With r2SCAN on r2SCAN+rVV10 geometries, we obtain for a surface Hf atom (bonded to 6 O, and to O of the adsorbate; 1.2 Å below the adsorbate-free surface's top heavy atom) beside intact adsorbed CoCp(CO)2 on clean (001) face of HfO2 in the monoclinic phase (adsorbed at a surface density of 0.95 × 10¹⁴ per cm²) (remark: the surface is metastable, as it has a lower form; a bond of the surface opens; less sure, as electrons probably drifted into a level that the hole pulls down) a Q_Bader of Hf (final state, incl. core-hole charge) of 2.71 e.